Simulation summary

Ag1 Bi2 Ni1 (P-3m1, #164) | r2SCAN | field gradient Vzz (Ni): -1.86 ×10²¹ V/m² | field gradient's asymmetry (Ni): 0.00 | quadrupole coupling size (Ni): 7.27 MHz | highest NQR line (Ni): 3.64 MHz | field gradient Vzz (Ag): -7.78 ×10²¹ V/m² | field gradient's asymmetry (Ag): 0.00
Ag1 As1 Ge1 O5 (C2/c, #15) | r2SCAN | field gradient Vzz (Ag): 8.36 ×10²¹ V/m² | field gradient's asymmetry (Ag): 0.31 | field gradient Vzz (Ge): -14.7 ×10²¹ V/m² | field gradient's asymmetry (Ge): 0.54 | quadrupole coupling size (Ge): 69.9 MHz | highest NQR line (Ge): 11.4 MHz